DFT results

transition-state theory on r2SCAN+rVV10 run on bare NiAl(110), tricarbonyl(2,3-dimethylbutadiene)ruthenium adsorbed, 0.92 nm² cell, gas at 10 Pa (remark: not checked against measurements; the adsorbed molecule has a nearly broken bond) finished: log10 of the equilibrium fractional coverage by the intact molecule, ignoring reactions (250 °C) = -0.4
transition-state theory on HSE06-D3(BJ)//r2SCAN+rVV10 run on Co native oxide surface model: wurtzite CoO(0001), 5.7 OH/nm², all bridging, tetrakis(dimethylamido)hafnium adsorbed on a full inhibitor layer of (dimethylamino)trimethylsilane (bound by SiMe3(NMe2) + H* → SiC3H9* + C2H7N; 2.8 per nm²), less one molecule per cell,, 1.40 nm² surface unit cell, gas-phase pressure of 10 Pa (remark: not checked against measurements; with estimated vibrations) finished: log10 of the equilibrium fractional coverage by the intact molecule, ignoring reactions (250 °C) = -12.9
transition-state theory on rev-vdW-DF2//r2SCAN+rVV10 run on clean TiN(100), bis(cyclopentadienyl)cobalt adsorbed, 1.16 nm² surface unit cell, gas-phase pressure of 10 Pa (remark: not checked against measurements) finished: log10 of the equilibrium fractional coverage by the intact molecule, ignoring reactions (250 °C) = -5.9
transition-state theory on ωB97M-V//r2SCAN+rVV10 run on amorphous HfO2 with 6.7 OH/nm², HfCl4 adsorbed on a full inhibitor layer of FC6H4NH2 (bound by FC6H4NH2 + OH* → C6H5NF* + H2O; 3.3 per nm²), less one molecule per cell,, 1.19 nm² surface unit cell, gas-phase pressure of 10 Pa (remark: not checked against measurements; one patch of a glass that a learned potential made; with estimated vibrations) finished: log10 of the equilibrium fractional coverage by the intact molecule, ignoring reactions (250 °C) = 0.0
transition-state theory on optB88-vdW//r2SCAN+rVV10 run on hydroxylated monoclinic ZrO2(-111), with 4.5 bridging OH per nm², carrying the product of Mo(PhEt)2 → Mo(PhEt)* + PhEt, H2 adsorbed, 1.33 nm² surface unit cell, gas-phase pressure of 10 Pa (remark: not checked against measurements; the precursor's own reaction is doubtful) finished: log10 of the equilibrium fractional coverage by the intact molecule, ignoring reactions (250 °C) = -7.6
transition-state theory on optB88-vdW//r2SCAN+rVV10 run on amorphous SiO2 with Si-bound CH3 groups at an areal density of 4.1 nm⁻², (1-ethyl-1,4-cyclohexadiene)(ethylbenzene)ruthenium adsorbed, 1.45 nm² surface unit cell, gas-phase pressure of 10 Pa (remark: not checked against measurements; one patch of a glass that a learned potential made; the slab may have a lower form) finished: log10 of the equilibrium fractional coverage by the intact molecule, ignoring reactions (250 °C) = -5.6
transition-state theory on r2SCAN+rVV10 run on Cu(111) (clean surface), HfCl4 adsorbed on a full inhibitor layer of octylphosphonic acid (bound by OctPO3H2 → PC8H18O3* + ½ H2; 5.4 per nm²), less one molecule per cell,, 1.48 nm² surface unit cell, gas-phase pressure of 10 Pa (remark: not checked against measurements; the reference layer relaxed to a lower form; with estimated vibrations) finished: log10 of the equilibrium fractional coverage by the intact molecule, ignoring reactions (250 °C) = -10.1
transition-state theory on rev-vdW-DF2//r2SCAN+rVV10 run on bare W(110), MoO2Br2 adsorbed on a full inhibitor layer of bis(dimethylamino)dimethylsilane (bound by SiMe2(NMe2)2 → SiC4H12N* + C2H6N*; 1.3 per nm²), 1.48 nm² cell, gas at 10 Pa (remark: not checked against measurements; with estimated vibrations) finished: log10 of the equilibrium fractional coverage by the intact molecule, ignoring reactions (400 °C) = -8.4
transition-state theory on optB88-vdW//r2SCAN+rVV10 run on Pt(111) (clean surface), tris(acetylacetonato)ruthenium adsorbed, 1.67 nm² surface unit cell, gas-phase pressure of 10 Pa (remark: not checked against measurements; its electronic state is in doubt; the adsorbed molecule has a nearly broken bond) finished: log10 of the equilibrium fractional coverage by the intact molecule, ignoring reactions (250 °C) = 0.0
transition-state theory on rev-vdW-DF2//r2SCAN+rVV10 run on bare Ru(0001), H2O adsorbed on a full inhibitor layer of trimethylamine (bound by NMe3 → C3H8N* + ½ H2; 3.2 per nm²), 1.57 nm² cell, gas at 10 Pa (remark: r2SCAN+rVV10 missed its lab check on layers' densities and losses; includes a rearrangement of the surface) finished: log10 of the equilibrium fractional coverage by the intact molecule, ignoring reactions (250 °C) = -6.2
transition-state theory on HSE06-D3(BJ)//r2SCAN+rVV10 run on a-WO3 with 4.1 OH/nm² (W native oxide model), MoO2Cl2 adsorbed on a full inhibitor layer of trimethoxy(propyl)silane (bound by Si(nPr)(OMe)3 + H* → SiC5H13O2* + CH4O; 2.0 per nm²), 1.46 nm² surface unit cell, gas-phase pressure of 10 Pa (remark: not checked against measurements; one patch of a glass that a learned potential made; with estimated vibrations) finished: log10 of the equilibrium fractional coverage by the intact molecule, ignoring reactions (400 °C) = -8.5
transition-state theory on rev-vdW-DF2//r2SCAN+rVV10 run on β-Si3N4(0001) with 6.0 Si-H/nm² and 6.0 NH/nm², (cyclopentadienyl)tris(dimethylamido)hafnium adsorbed, 1.50 nm² surface unit cell, gas-phase pressure of 10 Pa (remark: not checked against measurements) finished: log10 of the equilibrium fractional coverage by the intact molecule, ignoring reactions (250 °C) = -9.1
transition-state theory on r2SCAN+rVV10 run on Ir(111) (clean surface), MoO2Cl2 adsorbed on a full inhibitor layer of butanethiol (bound by BuSH → C4H9S* + ½ H2; 5.7 per nm²), less one molecule per cell,, 1.59 nm² surface unit cell, gas-phase pressure of 10 Pa (remark: not checked against measurements; the adsorbed precursor is ionized, so this holds only at about one per cell; with estimated vibrations) finished: log10 of the equilibrium fractional coverage by the intact molecule, ignoring reactions (400 °C) = -5.1
transition-state theory on optB88-vdW//r2SCAN+rVV10 run on theta-TaN(0001), NH-terminated, with NH filling all sites of the next N layer, MoO2Cl2 adsorbed, 0.89 nm² surface unit cell, gas-phase pressure of 10 Pa (remark: not checked against measurements; crowded by its periodic images; its electronic state is in doubt; the adsorbed molecule is an ion) finished: log10 of the equilibrium fractional coverage by the intact molecule, ignoring reactions (250 °C) = -4.9
transition-state theory on optB88-vdW//r2SCAN+rVV10 run on Rh(111) (clean surface), tricarbonyl(trimethylenemethane)ruthenium adsorbed on a full inhibitor layer of (dimethylamino)trimethylsilane (bound by SiMe3(NMe2) → SiC5H14N* + ½ H2; 2.0 per nm²), 0.99 nm² surface unit cell, gas-phase pressure of 10 Pa (remark: not checked against measurements; its electronic state is in doubt; r2SCAN+rVV10's magnetism here may be an artefact; with estimated vibrations) finished: log10 of the equilibrium fractional coverage by the intact molecule, ignoring reactions (250 °C) = -5.6
transition-state theory on rev-vdW-DF2//r2SCAN+rVV10 run on hydroxylated w-ZnO(0001) with 5.6 bridging OH nm⁻², HfCl4 adsorbed on a full inhibitor layer of butanethiol (bound by BuSH + OH* → C4H9S* + H2O; 5.5 per nm²), 1.44 nm² surface unit cell, gas-phase pressure of 10 Pa (remark: not checked against measurements; the polar slab has an unscreened field; with estimated vibrations) finished: log10 of the equilibrium fractional coverage by the intact molecule, ignoring reactions (250 °C) = -10.7